First-principles data

the CeO2 (111) (Fm-3m)/RbLuS2 (0001) (R-3m) heterointerface was studied in r2SCAN+rVV10 with HSE06 band edges, where its valence offset (film less substrate) equals -2.46 eV and its conduction offset (film less substrate) equals -2.21 eV.